Calculations on the Ho2O2Se(01-11)/GdGaO3(001) interface with r2SCAN+rVV10 yield a work of separation of 1.24 J m⁻², a minimum distance across the interface d_min of 2.21 Å and an interface dipole of 0.165 eV. With r2SCAN+rVV10 with HSE06 band edges, we obtain for cubic HfO2(110) on tetragonal BaTiO3(110) a valence-band offset (HfO2 minus BaTiO3) of -0.0292 eV and a conduction-band offset (HfO2 minus BaTiO3) of 2.12 eV. With r2SCAN+rVV10 with HSE06 band edges, we obtain for RuTe2(111) on rhombohedral Al2O3(0001) a valence-band offset (RuTe2 minus Al2O3) of 0.672 eV and a conduction-band offset (RuTe2 minus Al2O3) of -6.82 eV. With r2SCAN+rVV10, we obtain for Fm-3m Ag(110) on P-62m SrP(10-10) a minimum distance across the interface d_min of 2.48 Å and an interface dipole of 1.38 eV. Calculations on the Ni3C(01-12)/NiSi(001) interface with r2SCAN+rVV10 yield a work of separation of 4.18 J m⁻², a minimum distance across the interface d_min of 2.18 Å and a CPD of 0.00221 eV. Calculations on R-3m Ba3V2O8(0001) on P-3m1 La2O3(0001) with r2SCAN+rVV10 with HSE06 band edges yield a valence-band offset (Ba3V2O8 minus La2O3) of -0.931 eV and a conduction-band offset (Ba3V2O8 minus La2O3) of -0.863 eV. With r2SCAN with HSE06 band edges, we obtain for CdS(10-10) with a W overlayer (remark: this method failed a lab check: a barrier's change between two contacts on one III–V crystal; this method failed a lab check: a barrier's change between two nitrides or other such compounds on Si or Ge) an n-type Schottky barrier of -0.164 eV and a p-type Schottky barrier of 2.33 eV. Calculations on the HfSiO4(100)/Si(111) interface with r2SCAN+rVV10 yield a minimum distance across the interface d_min of 1.81 Å. With r2SCAN+rVV10, we obtain for Pbam Ca2SnO4(101) on Fm-3m CaF2(110), fit 2 a work of separation of 1.13 J m⁻², a minimum distance across the interface d_min of 2.22 Å and an interface dipole of 0.414 eV. With r2SCAN+rVV10, we obtain for the 6H SiC(0001)B/t-ZrO2(101) interface a work of separation of 2.62 J m⁻², a minimum distance across the interface d_min of 1.74 Å and an interface dipole of 1.73 eV. Measurements on the interface of Si with Si0.5Ge0.5 find a valence band offset of 240 meV (Si0.5Ge0.5's edge is the higher, film, strained, on Si0.75Ge0.25 buffer, error 60 meV, in situ x-ray photoemission) and a conduction band offset of 0.03 eV (Si0.5Ge0.5's edge is the higher, film, strained, on unstrained Si (y = 0), error 60 meV, in situ x-ray photoemission). With r2SCAN+rVV10 with HSE06 band edges, we obtain for SiGe(110) on Si(110), lattice match 2 a valence-band offset (SiGe minus Si) of 0.423 eV and a conduction-band offset (SiGe minus Si) of 0.316 eV. With r2SCAN+rVV10 with HSE06 band edges, we obtain for Ho2O2Se(0001) on WSe2(0001) (remark: 4f levels left out) a valence-band offset (Ho2O2Se minus WSe2) of 0.402 eV and a conduction-band offset (Ho2O2Se minus WSe2) of 1.95 eV.